Calculated properties

Within r2SCAN molecular dynamics, the recoil ejection of SiCl3 from the surface of dimerized Si(100) (2×1) precovered with one H per dimer atom and loaded with an additional 5.1 HCl per nm² (kick along the outward normal to the group SiCl3 as a whole, which has 1 Si-Si bond to the surface and whose Si lies 1.07 Å below the highest atom, 1.18 nm² cell at 0 K) (remark: not checked against measurements) is found to have an outward kinetic energy left to the SiCl3 once it has escaped (estimated after a recoil of 4.402 eV) of 0.04 eV.
Within r2SCAN molecular dynamics, the recoil ejection of SiCl3 from the surface of dimerized Si0.5Ge0.5(100) (2×1) precovered with one H per dimer atom and loaded with an additional 4.9 HCl per nm² (kick along the outward normal to the group SiCl3 as a whole, which has 1 Si-Ge bond to the surface and whose Si lies 1.18 Å below the highest atom, 1.22 nm² cell at 0 K) (remark: not checked against measurements) is found to have an outward kinetic energy left to the SiCl3 once it has escaped (estimated after a recoil of 3.918 eV) of 0.02 eV and an outward kinetic energy left to the SiCl3 once it has escaped (estimated after a recoil of 4.133 eV) of 0.27 eV.